Calculated properties

formula	case	functional	remark	result
alpha-Ge	N-As pair (N<sub>Ge</sub>–As<sub>Ge</sub>), at the measured lattice, charge 0, atom: N with 3 Ge at 1.94 to 1.95 Å, part of the defect	PBEsol ΔSCF on r2SCAN geometries	such values missed their lab check; one k-point can split like atoms by about 0.3 eV; less sure, as charge may have moved towards the hole	ΔE<sub>B</sub>(N 1s) relative to N_Ge (q = -1) 0.26 eV
interstitial O<sub>2</sub> molecule in amorphous In-Ga-Zn oxide (In:Ga:Zn = 3:1:1)	located by a void, where at net charge 0 it sits as triplet molecular O<sub>2</sub>, one end forming a 2.59 Å In–O bond and the other O free of metal bonds, electron chemical potential at the CBM, referred to gaseous O<sub>2</sub>	DD-PBE0	a learned potential made the glass; not checked against measurements, and a related check on crystals missed; without dispersion; one site in one model	formation energy in charge state 0 1.22 eV
amorphous InGaZnO<sub>4</sub> with a low mass density of 5.24 g cm⁻³	In atom (bonded to 5 O; 3.72 Å from the defect) at an O vacancy holding two H (charge 0; as two H on metals; the missing O was bonded to 2 Ga and 1 Zn; nearest metals Ga at 1.7 Å, Ga at 1.9 Å, Zn at 3.4 Å, In at 3.9 Å and Ga at 4.1 Å)	r²SCAN	not checked against measurements; a learned potential made the glass; with the core hole its sign may differ	initial-state In 1s core-level binding energy shift relative to the In average in the defect-free film -0.25 eV; In 1s BE shift (initial state only, same atom, defective minus pristine) 0.10 eV
SiMe3(OEt) adsorbed on bare α-MoO3(010)	coverage 0.77 per nm², reacted: split into SiC4H11O (on O) and CH3O (with O from the surface, unbound), 1 Si-C bond opened	r2SCAN+rVV10	not checked against measurements; other products may be lower	reactive adsorption energy E<sub>ads</sub> vs. gas-phase adsorbate (more negative = stronger binding) -0.96 eV